Computed values

Mo2C (space group P-3m1) / r²SCAN+SOC / density of states within about 0.4 eV of the Fermi level: 0.506 states/eV per atom